Calculations on Zr2Ti2C3 (C2/m) with DFT-PBEsol yield a V/N of 13 Å³ per atom.
Calculations on AgAlSeSO8 (Cm) with DFT-HSE06 yield a volumetric mass density of 3.865 g/cc, a mean nearest-neighbour distance of 1.630 Å, an a of 8.100 Å, a lattice parameter b of 5.177 Å, a c-axis length of 7.671 Å and a conventional-cell β of 87.11 degrees.
Calculations on the (110) face of ordered Ta0.375Nb0.625 (P4/mmm) (slab thickness = 4.6 Å) with DFT-r2SCAN yield a D(E) averaged from about 0.2 eV below to about 0.2 eV above EF of 1.024 states/eV per atom.
Calculations on the (110) surface of VRh (P4/mmm) (21.0 Å film) with DFT-HSE06 (remark: doubtful: it includes the strain energy of another functional's geometry) yield a surface formation energy of 2.7 J/m².
Calculations on the (100) face of Cd4SnSe5 (I4/mmm) (slab thickness = 6.0 Å) with DFT-r2SCAN yield an electron work function of 4.6 eV.
With DFT (LDA), we obtain for ordered W0.5Mo0.5 (Fd-3m) a theoretical VBM–CBM gap of 0.0 eV.
Calculations on Ge substituting for Ga in MgGa2SnAs4 (I-42m) (1 in 8) with DFT-PBEsol yield a ΔE_sub of 1.0 eV.
Calculations on a neutral Al-on-Zn antisite in Ir2ZnAl (P4/mmm) (32-atom simulation cell) with r2SCAN+D3(BJ)-ATM yield a D(E) averaged from about 0.4 eV below to about 0.4 eV above EF of 0.227 states/eV per atom.
With r2SCAN+rVV10, we obtain for a S dopant on an As site (site 2 of 3) in Ga7P4As3 (Cm) (on 1 of 9 sublattice sites) (remark: doubtful) a ΔE_sub of 0.4 eV.
Calculations on HfTi2AlN (Cmcm) with DFT-PBEsol yield a lowest Γ-point phonon frequency excluding acoustic modes (imaginary reported as negative) of 101.8 cm-1.
With DFT (LDA), we obtain for Al substituting for Sn in Hf2SnS3Se3 (P3m1) (1 in 4) (remark: doubtful) a total spin magnetic moment of the cell of 0.001 μ_B and a maximum local spin moment of 0.000 μ_B.
Calculations on SrMg5P4 (P-3m1) with DFT-HSE06 yield a formation energy from the elements of -0.9 eV per atom.
Calculations on the (110) face of Ti2V2Mn (I4/mmm) (slab thickness = 8.5 Å) with DFT-PBEsol yield an electron work function of 4.7 eV.
With DFT-PBEsol, we obtain for AgCu9 (P4/mmm) (remark: without LO-TO splitting) a highest optical phonon frequency at Γ of 254 cm-1.
Calculations on a Ga dopant on an Al site in InAl2 (P-3m1) (on 1 of 18 sublattice sites) with DFT-r2SCAN yield an a of 3.026 Å, a c-axis length of 7.380 Å, a ⟨d⟩ from the doped site to its 12 NNs of 3.014 Å and a per-atom volume change ΔV/V0 of 0.435 %.
Calculations on the (100) face of iridium monoboride (Cmcm) (slab thickness = 4.0 Å) with DFT (LDA) (remark: doubtful: it includes the strain energy of another functional's geometry) yield a surface formation energy of 3.0 J/m².
Calculations on the neutral In vacancy (site 1 of 3) in ordered In0.375Ga0.625As (Pm) (32-atom supercell, elemental reference states) with r2SCAN+rVV10 (remark: doubtful) yield an E_form of 3.4 eV.
Calculations on Co10Ni5Pt (Immm) with DFT-r2SCAN yield a formation energy from the elements of 0.0 eV per atom.
Calculations on a Ge dopant on a Zn site (site 1 of 2) in zinc orthovanadate (Cmce) (on 1 of 6 sublattice sites) with r2SCAN50 yield a theoretical E_LUMO − E_HOMO of 5.408 eV.
Calculations on the (010) surface of Ga4N3As (Cm) (6.7 Å film) with DFT-PBEsol yield an EA of 4.3 eV.
With DFT (LDA), we obtain for the neutral Te vacancy (site 3 of 4) in ordered Hg0.25Zn0.75Te (Pm) (32-atom supercell, elemental reference states) (remark: doubtful: it includes the strain energy of another functional's geometry) an E_form of 2.4 eV.
Calculations on BaMgAg2In (I-4m2) with DFT-r2SCAN yield an a of 4.573 Å and a c-axis length of 12.72 Å.
With DFT-HSE06, we obtain for a Pt dopant on a Bi site in eulytine (bismuth orthosilicate) (on 1 of 8 sublattice sites) a ΔE_sub of 4.3 eV.
With HISS, we obtain for the (11-20) surface of Li2BaSrSb2 (P-3m1) (4.8 Å film) an ionization potential of 3.5 eV.